First-principles data

| Compound | Case | Functional | Remark | Result |
|---|---|---|---|---|
| single H₂O molecule on a suspended graphene membrane with one hydrogen-passivated pore (six atoms of one ring removed, 6 edge sites, one H per site) | - | RPBE-D3(0) on r2SCAN+rVV10 geometries | r2SCAN+rVV10 missed its lab check on the few such cases measured; partly strain, at r2SCAN+rVV10's lattice constant | permeation transition-state energy relative to the gas phase 0.91 eV; energy difference between the permeation transition state and the physisorbed state 1.20 eV |
| one HCl molecule on free-standing monolayer h-BN with a ten-atom hole (two fused rings) whose 8 rim atoms each carry one H | the relaxed defect's two sides differ, and one is called the upper | RPBE-D3(0) on r2SCAN+rVV10 geometries | r2SCAN+rVV10 missed its lab check on the few such cases measured; partly strain, at r2SCAN+rVV10's lattice constant; only a gas that has settled in a well meets a barrier | permeation transition-state energy relative to the gas phase -0.068 eV |